Computed values

Task: estimate the hybrid DFT (HSE06) result for In₂Cu₂Te₃S [C2] (remark: doubtful: it includes the strain energy of another functional's geometry).
Answer: energy of mixing from CuInS2 and CuInTe2 in the I-42d structure 22.13 meV/atom